Calculated properties

With rev-vdW-DF2, we obtain for H substituted for one Mo atom 0.1 Å beneath the Mo/Si-terminated tetragonal MoSi2(110) surface (vacancy formation included, H at the side of the vacancy) a height of H above the clean surface's top atoms of 1.24 Å, a displacement of H from the lattice site of 2.10 Å, a distance from H to the nearest Si of 1.52 Å, a Bader charge of H of -0.59 e and a largest displacement of a host atom of 0.25 Å.